Computed values

Y2Pd2O5 (P42/m) by r2SCAN with the gap of HSE06, with independent particles -> extinction coefficient k of the film at 193 nm 1.03, index of refraction of the film at 193 nm 2.32
GaAl4As5 (P3m1) by HSE06 -> average volume per atom 22.9 Å3/atom
VO (Pmmn), temperature: 300 by Boltzmann equation in the hybrid HSE06 (remark: without scattering by spins) -> average lattice thermal conductivity at 300 K (HSE06) 54.8 W/mK, smallest principal value of the HSE06 BTE lattice thermal conductivity tensor at 300 K 46.31 W/mK, max-to-min anisotropy ratio of the phonon thermal conductivity at 300 K from HSE06 BTE calculations 1.40
V2Mo2O11 (C2) by r2SCAN+U -> total (electronic + ionic) dielectric constant 36.2